Y3RhAl3Sn2 in P-62m
functional: optB88-vdW
calculated VBM–CBM gap: 0.00 eV

Sc2ZnSnO6 in R3, -2% uniaxial strain along [0001]
functional: GW (G₀W₀@r²SCAN)
calculated VBM–CBM gap: 5.13 eV